At the PBEsol level, PbLaKSeTe2 (Cmcm, no. 63) shows a compression modulus of 15 GPa.

According to Stillinger-Weber (force field), Hg5SSe4 (I-4) has a compression modulus of 55 GPa.

According to rVV10, WReSSe3 (Pmn21, no. 31) has a compression modulus of 49 GPa.

According to PBEsol, PbGe5 (Imm2) has a compression modulus of 56 GPa.

According to LDA, Li2HgI4 (P-42m, no. 111) has a compression modulus of 17 GPa.

At the SevenNet-0 (machine-learned potential) level, MnNiCu2 (I4/mmm, no. 139) shows a compression modulus of 129 GPa.

According to PET-OMat-S (machine-learned potential), Ca2MgNSb (P4/mmm, no. 123) has a compression modulus of 60 GPa.

At the PBEsol level, CrPt4 (I4/m, no. 87) (remark: not the ground state) shows a compression modulus of 261 GPa.